Calculated properties

At the rev-vdW-DF2 level, the band of the O-H stretch of OH bonded to Hf (one mode per cell) at the reacting site after the step Hf-O-H* + AlMe3 → Hf-O-AlMe2* + CH4 (earlier: HfCl4 binds at O-H and loses Cl as HCl, then H2O replaces the grafted group's Cl with OH, releasing HCl (three times)) on α-cristobalite SiO2(101) with 4.9 single silanols per nm² (1.6 nm² cell) (remark: not checked against measurements; the product may have lower forms) shows an integrated IR absorption intensity per cell, polarised along the surface normal of 31 km/mol.

At the HSE06 level, a pair made of scandium substituting for hafnium and an oxygen-site vacancy in baddeleyite-type HfO2 (lowest formation energy configuration for each q) (remark: the supercell may bias an open shell's anisotropy; not checked against measurements) shows a rate of change of formation energy with (001) in-plane biaxial tensile strain at charge 0 of 23 meV/% and a slope of defect formation energy vs. axial tensile strain, uniaxial stress in the [100] direction, q = 0 of -2 meV/%.

According to rev-vdW-DF2, SiHCl3 adsorbed on Si-terminated IrSi(011) (axes b < a < c) carrying 7.6 preadsorbed Cl per nm² (lateral cell area: 1.57 nm²) has a Bader charge on the adsorbate (net) of 0.01 e, a ΔΦ_ads of 0.15 eV and an ω_max of the adsorbate (harmonic) of 2254 cm^-1.

At the ωB97M-V/SMD//B3LYP-D4 level, the aqueous cleavage of the Si-H bond in Si(SiH3)F2-H (Si cluster model) by HF with H3O⁺ (1 M pre-complexed etchant, +3 explicit H2O, associative route) (remark: this method missed its lab check) shows a gas-phase electronic term ΔE‡_gas of the Gibbs energy of activation at 25 °C of 11.6 kJ mol⁻¹, a solvation part of ΔG_act (continuum model, T = 25 °C) of 0.4 kJ mol⁻¹, a ZPE correction to the activation free energy at 25 °C of 4.1 kJ mol⁻¹, a thermal correction to ΔH‡ at 25 °C (ZPE not included) of 1.7 kJ mol⁻¹ and a -TΔS term in the Gibbs free energy barrier at 25 °C of 48.8 kJ mol⁻¹.